{"compound": "YScB2O6", "space_group": "R-3", "system": "+1% biaxial strain in the (0001) plane", "method": "PBE", "conduction-band effective mass [m_e]": 1.76}
{"compound": "Ga3Al3P5As", "space_group": "P3m1", "method": "rSCAN", "remark": "doubtful: it includes the strain energy of another functional's geometry", "ΔHf [eV/atom]": -0.61}
{"compound": "orthorhombic WGe2SiO8", "space_group": "No. 35", "method": "PET-MAD-S 1.6 (machine-learned potential)", "bulk elastic modulus [GPa]": 231}
{"compound": "ZnGe2O3", "system": "ultrathin sheet", "method": "PBE", "average nearest-neighbor distance [Å]": 2.053, "thickness between the outermost atoms [Å]": 2.023, "unit-cell edge length a [Å]": 5.288, "b [Å]": 16.02, "mean Ge-site bond distance (CN = 4) [Å]": 2.103}